PET-OMat-S (machine-learned potential) gives KMg3CdP3 (Pmm2) a ΔE_f of -0.54 eV atom⁻¹.